| Crystal | Symmetry | Functional | Formation enthalpy [eV per atom] |
|---|---|---|---|
| HfAu4Zn | C2/m | MACE-MPA-0 (machine-learned potential) | -0.38 |